hexagonal Hf5Al3C (11-22) (P6_3/mcm)
functional: r²SCAN
surface energy: 2.03 J/m2

monoclinic Sr7Mg16CdP16 (Cm)
functional: r2SCANh
enthalpy of formation: -1.08 eV per atom